Task: estimate the PBEsol result for Th diffusion along the coincidence interface of Ir(111) with Al-terminated α-Al2O3(0001) (commensurate 3:1 interface supercell, rotated 30°, Al2O3 strained -1.1%/-1.1%) (remark: the same calculation in r2SCAN missed its lab check; an idealized interface; the cell's two interfaces act on each other across the thin layer).
Answer: energy of the segregated solute minus that at its most stable site in bulk Ir -2.98 eV

Task: estimate the PBEsol result for aluminum grain-boundary diffusion along the CSL Σ5 (310)[001] symmetric tilt boundary in face-centred cubic iridium (remark: the same calculation in r2SCAN missed its lab check).
Answer: energy of the segregated solute minus that at its most stable site in bulk Ir -0.23 eV

Task: estimate the PBEsol result for N diffusion along the coherent interface of Ir(111) with Ru(0001) (coincidence lattice with 1:1 surface cells, θ = 0°, ε(Ru) = 0.5%, 0.5%) (remark: the same calculation in r2SCAN missed its lab check; an idealized interface).
Answer: energy of the segregated solute minus that at its most stable site in bulk Ir -0.79 eV